{"formula": "Mg2Zr3F15", "sg": "P2/m", "xc": "r2SCAN", "formation enthalpy [eV atom⁻¹]": -3.82}
{"formula": "Na2EuO3", "sg": "Cmmm", "xc": "r2SCAN", "formation enthalpy [eV atom⁻¹]": -2.07}
{"formula": "AgBAs2S5", "sg": "P2", "xc": "r2SCAN", "formation enthalpy [eV atom⁻¹]": -0.16}
{"formula": "NaMoNF3", "sg": "Cc", "xc": "r2SCAN", "formation enthalpy [eV atom⁻¹]": -2.13}
{"formula": "GdHfN2", "sg": "Fd-3m", "xc": "PBE", "formation enthalpy [eV atom⁻¹]": -1.68}
{"formula": "Pt2Te2Se", "sg": "R-3m", "xc": "r2SCAN+rVV10", "formation enthalpy [eV atom⁻¹]": -0.40}
{"formula": "ZrSb", "sg": "P63/mmc", "xc": "PBE", "formation enthalpy [eV atom⁻¹]": -0.66}
{"formula": "TaOF3", "sg": "Immm", "xc": "r2SCAN+rVV10", "formation enthalpy [eV atom⁻¹]": -3.34}
{"formula": "BiMg2AlO6", "sg": "R3", "xc": "r2SCAN", "formation enthalpy [eV atom⁻¹]": -2.33}
{"formula": "Na2FeO3", "sg": "Cmc21", "xc": "r2SCAN+U", "formation enthalpy [eV atom⁻¹]": -1.58}
{"formula": "La2CrTcO8", "sg": "P-1", "xc": "PBE+U", "formation enthalpy [eV atom⁻¹]": -2.64}
{"formula": "Eu2CoSi3", "sg": "Fmmm", "xc": "PBE", "formation enthalpy [eV atom⁻¹]": -0.56}
{"formula": "V9As", "sg": "P4/m", "xc": "PBEsol", "formation enthalpy [eV atom⁻¹]": -0.14}
{"formula": "MoSBr", "sg": "F-43m", "xc": "PBE", "formation enthalpy [eV atom⁻¹]": -0.78}
{"formula": "Mn2CoGe", "sg": "Imm2", "xc": "r2SCAN", "formation enthalpy [eV atom⁻¹]": -0.14}
{"formula": "Cs4AgH3", "sg": "Pm-3m", "xc": "r2SCAN", "formation enthalpy [eV atom⁻¹]": -0.08}